DFT results

KAsF6 (R-3) / DFT (r2SCAN) / density 3.40 g/cm³ / energy above competing phases -242 meV/atom
Cs2MnSe2 (Ibam, no. 72) / a learned potential, on slabs that it relaxed and DFT didn't / mean surface energy of the equilibrium shape, from slabs that a learned potential relaxed and DFT didn't 0.14 J/m² / share of the equilibrium shape on its main form of face, from slabs that a learned potential relaxed and DFT didn't 48 % / flatness of the equilibrium shape, from slabs that a learned potential relaxed and DFT didn't 1.13 / elongation of the equilibrium shape, from slabs that a learned potential relaxed and DFT didn't 3.76 / sphericity of the equilibrium shape, from slabs that a learned potential relaxed and DFT didn't 0.74